crystal & symmetry & functional & enthalpy of formation [eV per atom] \\
\hline
Ba$_{2}$CuO$_{3}$ & Immm & r2SCAN+rVV10 & -2.25 \\
HoCd$_{2}$Si$_{2}$ & I4/mmm & r2SCAN & -0.17 \\
SiHF3 & Pnma & r2SCAN+D4 & -2.55 \\
NiFe$_{4}$Ti$_{3}$O$_{12}$ & P$\bar{1}$ & r2SCAN+U & -2.32 \\
WRu$_{3}$Ga$_{2}$ & P$\bar{3}$m1 & r2SCAN & -0.31 \\
CeVB$_{4}$ & Cmmm & r2SCAN & -0.71 \\
Sc$_{2}$TiFe$_{2}$Si$_{3}$ & Cmcm & PBE & -0.72 \\
half-Heusler TiIrSb & F-43m & r2SCAN & -0.94 \\